Simulation summary

| crystal | symmetry | method | result |
|---|---|---|---|
| FeCoSi2 | P21 | r2SCAN meta-GGA | elongation of the Wulff shape 1.014; flatness of the minimum-surface-energy crystal shape 1.02; Wulff-averaged surface energy 2.23 J/m2; 5 nm particle formation energy -0.209 eV/atom; Wadell sphericity of the Wulff polyhedron 0.95 |
| NaCu$_4$Sb$_2$ | R$\bar{3}$m, no. 166 | r2SCAN meta-GGA | elongation of the Wulff shape 1; flatness of the minimum-surface-energy crystal shape 1.74; proportion of the equilibrium particle surface occupied by the dominant facet type 32 %; Wulff-averaged surface energy 0.537 J/m2; 5 nm particle formation energy -0.040 eV/atom; Wadell sphericity of the Wulff polyhedron 0.89 |
| Mg$_5$CdO$_6$ | C2/m, no. 12 | r2SCAN meta-GGA | elongation of the Wulff shape 1; flatness of the minimum-surface-energy crystal shape 1; proportion of the equilibrium particle surface occupied by the dominant facet type 67 %; Wulff-averaged surface energy 0.96 J/m2; 5 nm particle formation energy -2.564 eV/atom; Wadell sphericity of the Wulff polyhedron 0.806 |
| GeNbTe6 | C2/m | r2SCAN+rVV10 | elongation of the Wulff shape 1.33; flatness of the minimum-surface-energy crystal shape 1.732; proportion of the equilibrium particle surface occupied by the dominant facet type 29 %; Wulff-averaged surface energy 0.29 J/m2; 5 nm particle formation energy -0.155 eV/atom; Wadell sphericity of the Wulff polyhedron 0.83 |